First-principles data

- amorphous HfO2 with 6.7×10¹⁴ OH/cm², reaction C2F3O2* + H2O → CF3COOH + OH* at a full inhibitor layer of CF3COOH (bound by CF3COOH + OH* → C2O2F3* + H2O; 4.2 per nm²), 1.19 nm² cell: optB88-vdW//r2SCAN+rVV10 (remark: r2SCAN+rVV10 missed its lab check on layers' densities and losses; a higher saddle may lie on the way; one patch of a glass that a learned potential made) activation barrier from the adsorbed state 1.56 eV, transition-state energy relative to the separated reactants 0.37 eV
- bare TiN(100), reaction Mn(EtCp)2 → Mn(EtCp)* + EtCp* (Mn(EtCp)2 = bis(ethylcyclopentadienyl)manganese), 1.16 nm² cell: rev-vdW-DF2//r2SCAN+rVV10 (remark: r2SCAN+rVV10 missed its lab check on barriers; a higher saddle may lie on the way; a lower path may exist; a structure isn't fully relaxed; crowded by its periodic images; the adsorbed molecule has a nearly broken bond) activation barrier from the adsorbed state -0.10 eV
- amorphous Si3N4 with 4.3 NH2 and 4.3 NH per nm², carrying the product of Ru(PhEt)(Et-chd) → Ru(PhEt)* + Et-chd, reaction Ru(PhEt)* + H2 → Ru(PhEt)(H2) (which leaves the surface, with the co-reactant's H-H bond parted), 1.16 nm² cell: optB88-vdW//r2SCAN+rVV10 (remark: not checked against measurements; a higher saddle may lie on the way; a lower path may exist; a spin crossing wasn't calculated; includes a rearrangement of the surface; its edge-sharing tetrahedra may be unusually reactive; its electronic state is in doubt; one patch of a glass that a learned potential made; the precursor's own reaction is doubtful; the reference surface relaxed to a lower form; the slab has a lower form; the surface rearranged as it relaxed) activation barrier from the adsorbed state 0.37 eV